## silicon (100) (clean p(2×2) buckled-dimer starting surface, added chlorine coverage 10.2 nm⁻²), one impact of a neutral 25 eV Xe atom, polar angle 0°, aim 0.1 Å from highest Si, trajectory clearing Cl at 1.0 Å above the top by 1.85 Å and Si at the top by 0.10 Å, T_slab = 0 K
RPBE on r2SCAN geometries results
remark: not checked against measurements; one trajectory, not a mean
reaction energy for initial slab + free projectile → relaxed slab + outgoing species at rest: 3.65 eV